compound, symmetry, theory, atomic volume [Å³/atom]
TaNb2B2, P4/mbm, r²SCAN, 12.7
La8RuIr5, I-4, r²SCAN, 25.8
Ag5SbSe5, "C2/m, monoclinic", r²SCAN, 22.9
Pt7Cu4, "P1, triclinic", r²SCAN, 14.1
IrZn6, "Cmmm, orthorhombic", r²SCAN, 14.8
CeAc(BO3)2, C2/c, r2SCAN+U, 13.4
TlAuCl5, "P-1, triclinic", r2SCAN+rVV10, 28.3
Pd2Ag3Au2, "C2/m, monoclinic", r²SCAN, 16.6